First-principles data

Formula, Case, Method, Remark, Result
NCCN* → 2 CN* on Ru(101̄5), -, RPBE//rev-vdW-DF2, not checked against measurements, "reaction energy relative to isolated adsorbed species, without coadsorbate interactions -2.02 eV"
"H-passivated Si(001)-2×1, except at the reaction site, with a single Sb atom in the closest non-bonded top-layer site of the same type", "reaction SiH2Cl2(g) → SiH2Cl* + Cl* (dissociative adsorption) at the two atoms of one dimer (bare Si and bare Si), hydrogen-free antimony atom, 2.36 nm² lateral cell", RPBE//r2SCAN+rVV10, not checked against measurements, adsorption energy before reaction (negative if bound) 0.10 eV; energy change on going from the separated reactants to the product -1.68 eV
single Au atom adsorbed on a free-standing 2H-MoS₂ monolayer at +4% biaxial strain, -, HSE, -, most positive stable charge state 1 e; most negative thermodynamically stable charge 0.00 e
a-In-Ga-Zn-O (In:Ga:Zn = 1:1:2) containing an O_i defect, "at a site where it rests at charge 0 as a peroxide ion, with O bonded to Ga at 1.89 Å, Ga at 1.97 Å, and O bonded to Zn at 2.10 Å, In at 2.14 Å, Fermi level at the conduction band minimum, against ½O2", DD-PBE0, "a learned potential made the glass; not checked against measurements, and a related check on crystals missed; one site in one model", "E_form, charge state 0 1.07 eV"